| Compound | Space group | Case | Method | Calculated band gap [eV] | experimental value |
|---|---|---|---|---|---|
| ordered Sr0.5Ca0.5S | P4/mmm, #123 | under biaxial strain of +3% in the (001) plane | r²SCANh | 3.51 | - |
| ordered AlP0.25As0.75 | Amm2, #38 | under 2 GPa | SCAN0 | 2.80 | - |
| L12 Pt3Al | - | under biaxial strain of +1.6% in the (110) plane | HSE | 0.00 | - |
| Cd2SnO4 | Pbam | - | DD-RSH-CAM | 3.08 | - |
| La-Ag-Ga compound LaAg2Ga2 | I4/mmm, #139 | - | r²SCAN+SOC | 0.00 | - |
| ordered Sn0.125Si0.875 | Pmm2, #25 | cell parameters taken from GeSi7 | r²SCAN | 0.34 | - |
| potassium copper sulfide KCuS | Cmcm, #63 | - | GGA-PBEsol | 0.48 | - |
| Zn-Pb compound Zn5Pb | R32, #155 | - | HSE | 0.00 | - |
| yttrium aluminum oxide YAlO3 | R-3c, #167 | under biaxial strain of +2.4% in the (0001) plane | HSE | 6.46 | - |
| Co-Pd-Ni compound CoPdNi4 | F-43m, #216 | - | HSE | 0.00 | - |
| Sr-Ca-Au-Al compound SrCaAu2Al2 | P-3m1, #164 | - | HSE | 0.00 | - |
| Au-Ga compound AuGa | Pnma, #62 | - | LDA | 0.00 | band gap = 0 eV (B31, a metal, no gap) |
| Zr2CAs | R3m, #160 | - | TPSS | 0.00 | - |
| Co-Ag compound Co7Ag | Fm-3m, #225 | - | HSE | 0.00 | - |
| Y3AlC | Pm-3m | - | HSE | 0.00 | - |
| DyYV2O8 | I-4m2 | - | PBEsol+U | 3.11 | - |
| TiAg | Pmma | -1.2% biaxial strain in the (010) plane | HSE03 | 0.00 | - |
| platinum sulfide PtS2 | R-3m, #166 | under biaxial strain of -2.4% in the (0001) plane | HSE06+D3(BJ) | 1.47 | unstrained PtS2 (P-3m1): band gap = 0.95 eV (layer-type structure) |
| In4AlP4Sb | Imm2 | +1.5% uniaxial strain along [010], other dimensions held | GGA-PBEsol | 0.21 | - |
| aluminum scandium oxide Al3ScO6 | R-3, #148 | - | HSE | 6.26 | - |
| HfNbCN | I4_1md, #109 | - | BLYP | 0.00 | - |
| MgTiTeO6 | P312, #149 | - | HSE | 4.23 | - |
| calcium gold arsenide Ca2AuAs | Fm-3m, #225 | - | RS-DDH | 0.29 | - |
| L21 Fe2GaV | - | - | HSE | 1.05 | - |
| Sr-Ag-Bi compound SrAgBi | I4_1md, #109 | under 4 GPa | SCAN+rVV10 | 0.00 | - |
| titanium oxide TiO2 | C2/m, #12 | - | r²SCAN | 2.80 | TiO2 (phase not stated): band gap = 3.0 eV (bulk) |
| ordered W0.5Mo0.5Ru | P4/mmm, #123 | - | r²SCAN | 0.00 | - |
| Ba2V3O9 | P21 | -1% biaxial strain in the (001) plane | HSE | 2.84 | - |
| ZrSnSe3Te | P3m1, #156 | cell parameters taken from ZrTiSe3Te | HSE | 0.00 | - |
| Zr2Mo2CN3 | Cmmm, #65 | cell parameters taken from Zr2Nb2CN3 | GGA-PBEsol | 0.00 | - |
| tungsten iron silicide WFe3Si2 | P4/mmm, #123 | +0.75% [100] uniaxial strain | HSE | 0.00 | - |
| hafnium sulfide Hf2S | P6_3/mmc, #194 | under biaxial strain of -2.4% in the (10-10) plane | r²SCAN | 0.00 | - |